Computed values

Ge-substituted NiAl(100) (Al-terminated, one Al → Ge, site depth 2.9 Å) by r2SCAN+rVV10 on rescaled rev-vdW-DF2 geometries (remark: the same calculation in rev-vdW-DF2 missed its lab check on pure metals; the clean slab may be magnetic) → Ge_Al defect formation energy with chemical potentials from solid Ge and solid Al 1.22 eV
one Mg atom filling a monovacancy 1.2 Å beneath the Rh(110) surface by r2SCAN+rVV10 on rescaled rev-vdW-DF2 geometries (remark: the same calculation in rev-vdW-DF2 missed its lab check on pure metals) → Mg_Rh defect formation energy with chemical potentials from solid Mg and solid Rh -1.07 eV, segregation energy relative to the equivalent site 5.2 Å below the surface (negative if this site is favored) -0.24 eV
In in place of one Ru atom 4.3 Å below the Al-terminated RuAl(100) surface by r2SCAN+rVV10 on rescaled rev-vdW-DF2 geometries (remark: the same calculation in rev-vdW-DF2 missed its lab check on pure metals) → substitution energy E_sub with InH3 gas minus 3/2 H2 as the In reservoir and solid Ru as the Ru reservoir -1.13 eV
single Rh-for-Sc substitution 2.6 Å under the mixed Al–Sc termination of Al3Sc(111) by BEEF-vdW on rescaled rev-vdW-DF2 geometries (remark: the same calculation in rev-vdW-DF2 missed its lab check on pure metals) → Rh_Sc defect formation energy with chemical potentials from solid Rh and solid Sc 0.28 eV, segregation energy relative to the equivalent site 4.9 Å below the surface (negative if this site is favored) -0.62 eV
P substituting for one Ru atom 3.9 Å beneath the stepped Ru(10-15) surface by rev-vdW-DF2 (remark: this method missed its lab check on pure metals) → substitution energy E_sub with PH3 gas minus 3/2 H2 as the P reservoir and solid Ru as the Ru reservoir 0.20 eV
Cu substituting for one Ir atom in the outermost plane of stepped Ir(211) by BEEF-vdW on rescaled rev-vdW-DF2 geometries (remark: the same calculation in rev-vdW-DF2 missed its lab check on pure metals) → Cu_Ir defect formation energy with chemical potentials from solid Cu and solid Ir -0.47 eV, segregation energy relative to the equivalent site 4.6 Å below the surface (negative if this site is favored) -1.03 eV
I-substituted ZrSi2(021) (Si-terminated, one Si → I, site depth 0.4 Å), axes c < a < b, I relaxes off the site by rev-vdW-DF2 (remark: this method missed its lab check on pure metals) → E_sub (I from HI(g) − ½H2(g), Si to Si(s)) -1.69 eV, segregation energy relative to the equivalent site 5.3 Å below the surface (negative if this site is favored) -3.57 eV
single Sn-for-Co substitution 0.2 Å under the mixed Al–Co termination of CoAl(110), Sn relaxes off the site by r2SCAN+rVV10 on rescaled rev-vdW-DF2 geometries (remark: the same calculation in rev-vdW-DF2 missed its lab check on pure metals; the slab may have a lower magnetic state; metastable, as the impurity lies lower away from the site) → substitution energy (Sn taken from solid α-Sn, Co returned to ferromagnetic solid Co) -0.04 eV, segregation energy relative to the equivalent site 4.1 Å below the surface (negative if this site is favored) -4.27 eV